First-principles data

| formula | space group | system | method | remark | result |
|---|---|---|---|---|---|
| TiN(111) with 1 ML O on the next N sites, H on 1/3 of the O, and adsorbed H$_{2}$S | - | adsorbed as the whole molecule, 1.08 per square nanometre | rev-vdW-DF2 | not checked against measurements; an idealized termination | adsorption energy E$_{ads}$ (negative = exothermic) -0.47 eV |
| 4H-SiC | P63mc | Nb on C's site, 4H polytype, quasi-cubic (k) C site, charge +2, 1 unpaired electron, Nb relaxed off the site, no free-carrier scattering, 1e20 defects/cm³, averaged over directions | r²SCAN + T-matrix and Boltzmann transport | this method missed its lab check on dopants that give free carriers; the defect's scattering is probably a little low; leaves out scattering by the defect's spin or reorientation | lattice thermal conductivity κ$_{L}$ at 200 K 219 W/m·K; lattice thermal conductivity κ$_{L}$ at 400 K 101 W/m·K; lattice thermal conductivity κ$_{L}$ at 600 K 71.4 W/m·K |
| gaseous Mo(EtCp)(NO) | - | name: (ethylcyclopentadienyl)(nitrosyl)molybdenum | B2GP-PLYP-D3(BJ)//ωB97X-D3(BJ) | not checked against measurements; spin-contaminated | vertical photodetachment energy of the anion 1.58 eV |
| orthorhombic Hf0.5Zr0.5O2(100) on amorphous SiO2 | - | Hf atom (bonded to 7 O at 2.05 to 2.27 Å; 2.7 Å from the defect's centre; 4.0 Å into the orthorhombic Hf0.5Zr0.5O2 from the interface) at interstitial H (charge +1; 4.0 Å into the orthorhombic Hf0.5Zr0.5O2 from the interface) in a stack | r²SCAN ΔSCF on HSE06 geometries | atoms' shifts narrowly missed their lab check; one small model of the interface; the alloy is an ordered stand-in; the frozen core made Hf's shifts 21% too large in test molecules | core-level Hf 4f binding-energy shift (relative to the mean line inside the orthorhombic Hf0.5Zr0.5O2 without the defect) 0.19 eV |